DFT results

Within r2SCAN meta-GGA, TiCuAl2 (space group P4/mmm) is found to have an electric field gradient Vzz at Ti of 0.31 ×10²¹ V/m², an electric field gradient asymmetry η at the titanium nucleus of 0.00, a magnitude of the Ti quadrupole coupling constant of 1.88 MHz, a frequency of the uppermost Ti NQR line of 0.403 MHz, an electric field gradient Vzz at Cu of 3.48 ×10²¹ V/m² and an electric field gradient asymmetry η at the copper nucleus of 0.00.
Within r2SCAN meta-GGA, Li8SiO6 (space group P6_3cm) is found to have a mean Li Bader volume of 2.9 Å3, a mean Si Bader volume of 2.8 Å3 and a mean O Bader volume of 17.8 Å3.